DFT results

- monoclinic hafnium dioxide, oxygen interstitial, total spin moment of 0 μB in the 0 charge state and 1 μB in the -1 charge state: HISS (remark: a lower electronic state was found; one charge is never the lowest (negative U); from an extrapolated curve; such values missed their lab check) structural relaxation energy of the q = -1 state from the atomic positions of the q = 0 state 4.22 eV
- β-silicon nitride, rhodium on the silicon site, total spin moment of 2 μB in the -1 charge state and 3 μB in the -2 charge state: DD-r²SCAN (remark: such values missed their lab check) structural relaxation energy of the q = -1 state from the atomic positions of the q = -2 state 0.81 eV, Huang–Rhys factor S for relaxation in charge state -1 from the geometry of charge state -2 16, effective vibrational quantum ħΩ at charge -1 along the generalized coordinate Q between charge states -1 and -2 42 meV, structural relaxation energy of the q = -2 state from the atomic positions of the q = -1 state 0.90 eV, Huang–Rhys factor S for relaxation in charge state -2 from the geometry of charge state -1 18, effective vibrational quantum ħΩ at charge -2 along the generalized coordinate Q between charge states -1 and -2 43 meV
- wurtzite gallium(III) nitride, potassium on the gallium site, total spin moment of 0 μB in the +2 charge state and 1 μB in the +1 charge state: HISS (remark: the spin is unsure; may be a broken-symmetry spin state; such values missed their lab check) structural relaxation energy of the q = +2 state from the atomic positions of the q = +1 state 0.75 eV, Huang–Rhys factor S for relaxation in charge state +2 from the geometry of charge state +1 22, effective vibrational quantum ħΩ at charge +2 along the generalized coordinate Q between charge states +2 and +1 30 meV, structural relaxation energy of the q = +1 state from the atomic positions of the q = +2 state 0.77 eV, Huang–Rhys factor S for relaxation in charge state +1 from the geometry of charge state +2 21, effective vibrational quantum ħΩ at charge +1 along the generalized coordinate Q between charge states +2 and +1 32 meV
- quartz (silicon dioxide) (space group P3₂21), iron interstitial, net magnetization 3 μB (q = -1), 2 μB (q = -2), metastable geometry for q = -1: r²SCAN (remark: such values missed their lab check) structural relaxation energy of the q = -1 state from the atomic positions of the q = -2 state 1.29 eV, Huang–Rhys factor S for relaxation in charge state -1 from the geometry of charge state -2 44, effective vibrational quantum ħΩ at charge -1 along the generalized coordinate Q between charge states -1 and -2 23 meV, structural relaxation energy of the q = -2 state from the atomic positions of the q = -1 state 1.37 eV, Huang–Rhys factor S for relaxation in charge state -2 from the geometry of charge state -1 53, effective vibrational quantum ħΩ at charge -2 along the generalized coordinate Q between charge states -1 and -2 21 meV